monoclinic Ca4MnFe3O10 (P21/c) by r2SCAN+U → formation energy -2.50 eV per atom
V2As24O41 (P222) by r2SCAN → electronic permittivity 5.38, lowest optical vibration -282 cm⁻¹, highest vibration at Γ, with the longitudinal shift 824 cm⁻¹
hexagonal ErMgTl (P-62m), (11-21) slab by r2SCAN → surface energy 1.07 J/m²
orthorhombic V5AlC2 (Immm) by r2SCAN → depth of absorption at 30.4 nm by TDDFT 21.0 nm, depth of absorption at 58.4 nm by TDDFT 9.3 nm, reflectance at 30.4 nm by TDDFT 0.34 %, reflectance at 58.4 nm by TDDFT 19.5 %
orthorhombic Rh2TeO6 (Pnnm) by r2SCAN+U → share of the heat-carrying phonons' scattering that is by four-phonon collisions at 300 K by the Boltzmann equation in r2SCAN+U 3.0 %
trigonal BaCu2SnS4 (P3121) by HSE06 with spin-orbit coupling where it matters, at 300 K → density-of-states mass of the electrons in HSE06 0.22 mₑ
orthorhombic HfGeTe3 (Pnma) by r2SCAN+rVV10 → free path beyond which half of the heat is carried at 300 K by the Boltzmann equation in r2SCAN 15.2 nm, share of the heat-carrying phonons' scattering that is by four-phonon collisions at 300 K by the Boltzmann equation in r2SCAN 9.5 %
monoclinic Ag2ZnSiO4 (Pc), (011) slab by r2SCAN+rVV10 (remark: may be polar) → surface energy 0.88 J/m²
monoclinic Sc3Te2Se2 (C2/m) by r2SCAN+rVV10 → formation energy -1.70 eV per atom
Th2Ge3Sb (Cmmm) by the bands' velocities (r2SCAN, with PBEsol's spin-orbit correction) → plasma energy in r2SCAN, with any correction for spin-orbit coupling 3.77 eV
CaPbTe2 (P4/mmm) by HSE06 → theoretical band gap 1.43 eV
hexagonal LaTa7O19 (P-6c2) by Boltzmann equation in r2SCAN → share of the lattice thermal conductivity that is tunnelling between modes at 300 K by the Boltzmann equation in r2SCAN 35.79 %, mean width of the phonons, as a share of their frequency, at 300 K by the Boltzmann equation in r2SCAN 6.76 %
vacancy-ordered double perovskite Cs2TiCl6 by r2SCAN's bands fitted to HSE06's (with spin-orbit coupling) → band gap of the bands used, in HSE06 with spin-orbit coupling, negative for an overlap 3.55 eV
hexagonal MgNb2N3 (P63/mcm), (11-22) slab by r2SCAN → surface energy 2.42 J/m²
orthorhombic BaCuScS3 (Cmcm), (130) slab by r2SCAN → ionization potential 4.03 eV
Sc2Ni3Be (P63/mmc), (20-23) surface, no spin by r2SCAN → surface energy 1.95 J/m²